Simulation summary

compound & system & method & remark & E_sub (no ZPE or thermal corrections) [kJ/mol] & heat of sublimation at 298 K (approximated as static energy − 2RT) [kJ/mol] & D4 dispersion correction to the static sublimation energy [kJ/mol] \\
\hline
solid Zn(C10H20N3S2)2 (C10H20N3S2 has SMILES CCN(CC)C(=S)N=C([S-])N(CC)CC) & molecular crystal, space group P21/c, 4 formula units per primitive cell & PBE0-D4//rev-vdW-DF2 & the same calculation in rev-vdW-DF2 missed its lab check on differences between like compounds & 176.9 & 171.9 & 181.8 \\